DFT results

[r2SCAN meta-GGA] N1 V1 (P-6m2, No. 187), vacancy-mediated Ir diffusion, substituting for V, as a complex with a vacant V site: Bader charge of Ir in the lowest-energy configuration = 0.73 e, m_Ir, lowest-energy state = 0.03 μ_B, defect-induced volume change upon relaxation, lowest-energy state = 1.4 Å3, nearest iridium-nitrogen separation in the lowest-energy state = 2.04 angstrom